Compound & Symmetry & Theory & Result \\
\hline
Hf2MoO6 & P-1 & r2SCAN+U & avg. Bader vol. (Hf) 9.8 Å³; avg. Bader vol. (Mo) 10.9 Å³; avg. Bader vol. (O) 11.7 Å³ \\
F10KRa4 & I4/m & r2SCAN & avg. Bader vol. (K) 20.1 Å³; avg. Bader vol. (Ra) 27.9 Å³; avg. Bader vol. (F) 17.3 Å³ \\
AuPt4Si3Y2 & P-4m2 & r2SCAN & avg. Bader vol. (Y) 14.7 Å³; avg. Bader vol. (Pt) 23.2 Å³; avg. Bader vol. (Au) 20.2 Å³; avg. Bader vol. (Si) 12.1 Å³ \\
Ag2Fr2S4Ti & P4_2/mcm & r2SCAN+rVV10 & avg. Bader vol. (Fr) 39.1 Å³; avg. Bader vol. (Ag) 21.9 Å³; avg. Bader vol. (Ti) 9.8 Å³; avg. Bader vol. (S) 30.2 Å³ \\
Re2Zr & P6_3/mmc & r2SCAN & avg. Bader vol. (Zr) 13.4 Å³; avg. Bader vol. (Re) 19.4 Å³ \\
Ta4NbB6 & Cmmm & r2SCAN & avg. Bader vol. (Ta) 12.8 Å³; avg. Bader vol. (Nb) 11.4 Å³; avg. Bader vol. (B) 9.1 Å³ \\
C30H20Cd3N14S12 & P-1 & r2SCAN+rVV10 & avg. Bader vol. (Cd) 16.1 Å³; avg. Bader vol. (C) 10.5 Å³; avg. Bader vol. (N) 18.3 Å³; avg. Bader vol. (H) 5.0 Å³; avg. Bader vol. (S) 28.4 Å³ \\
Bi2FeLa6 & P-62m & r2SCAN+rVV10 & avg. Bader vol. (La) 28.9 Å³; avg. Bader vol. (Fe) 29.6 Å³; avg. Bader vol. (Bi) 42.5 Å³ \\
CsGa3I8 & C2/m & r2SCAN+rVV10 & avg. Bader vol. (Cs) 42.3 Å³; avg. Bader vol. (Ga) 18.6 Å³; avg. Bader vol. (I) 51.6 Å³ \\
Sc2Te6Tl2U & C2/m & r2SCAN+rVV10 & avg. Bader vol. (Tl) 32.2 Å³; avg. Bader vol. (Sc) 12.0 Å³; avg. Bader vol. (U) 22.6 Å³; avg. Bader vol. (Te) 43.8 Å³ \\
La4Ni3Zn & Pmm2 & r2SCAN & avg. Bader vol. (La) 25.3 Å³; avg. Bader vol. (Ni) 22.3 Å³; avg. Bader vol. (Zn) 23.5 Å³ \\
NaPrGeS4 & P21/m & r2SCAN & avg. Bader vol. (Na) 10.5 Å³; avg. Bader vol. (Pr) 19.9 Å³; avg. Bader vol. (Ge) 12.1 Å³; avg. Bader vol. (S) 31.9 Å³ \\
KHC4O4F2 & Pbcm & r2SCAN+rVV10 & avg. Bader vol. (K) 19.5 Å³; avg. Bader vol. (H) 1.1 Å³; avg. Bader vol. (C) 6.4 Å³; avg. Bader vol. (O) 16.4 Å³; avg. Bader vol. (F) 14.0 Å³ \\
GaSb2Zr6 & P-62m & r2SCAN & avg. Bader vol. (Zr) 18.5 Å³; avg. Bader vol. (Ga) 23.7 Å³; avg. Bader vol. (Sb) 31.7 Å³ \\
Pd3Zn & Pm-3m & r2SCAN & avg. Bader vol. (Pd) 15.6 Å³; avg. Bader vol. (Zn) 11.2 Å³ \\
ReO2F3 & P21/c & r2SCAN+rVV10 & avg. Bader vol. (Re) 9.0 Å³; avg. Bader vol. (O) 14.8 Å³; avg. Bader vol. (F) 13.4 Å³ \\
BaCuF4 & I4/mcm & r2SCAN+U & avg. Bader vol. (Ba) 23.5 Å³; avg. Bader vol. (Cu) 11.7 Å³; avg. Bader vol. (F) 15.4 Å³ \\
Ba2Na3Se6U & C2/m & r2SCAN+rVV10 & avg. Bader vol. (Na) 10.4 Å³; avg. Bader vol. (Ba) 27.6 Å³; avg. Bader vol. (U) 19.9 Å³; avg. Bader vol. (Se) 41.1 Å³ \\
potassium dihydrogen arsenate & I-42d & r2SCAN & avg. Bader vol. (K) 20.1 Å³; avg. Bader vol. (H) 1.2 Å³; avg. Bader vol. (As) 8.0 Å³; avg. Bader vol. (O) 17.9 Å³ \\
CuTa2 & I4/mcm & r2SCAN & avg. Bader vol. (Ta) 16.6 Å³; avg. Bader vol. (Cu) 14.3 Å³ \\
Br6HgRbTa & P-31c & r2SCAN+rVV10 & avg. Bader vol. (Rb) 31.9 Å³; avg. Bader vol. (Hg) 41.8 Å³; avg. Bader vol. (Ta) 12.2 Å³; avg. Bader vol. (Br) 38.2 Å³ \\
CuLa2Ru2 & Immm & r2SCAN & avg. Bader vol. (La) 21.5 Å³; avg. Bader vol. (Ru) 22.2 Å³; avg. Bader vol. (Cu) 17.4 Å³ \\
Co9Mg2Y & R-3m & r2SCAN & avg. Bader vol. (Y) 14.0 Å³; avg. Bader vol. (Mg) 5.7 Å³; avg. Bader vol. (Co) 15.2 Å³ \\
Ag2SSnTe2 & Cmc2_1 & r2SCAN+rVV10 & avg. Bader vol. (Ag) 24.2 Å³; avg. Bader vol. (Sn) 23.4 Å³; avg. Bader vol. (Te) 38.8 Å³; avg. Bader vol. (S) 27.8 Å³ \\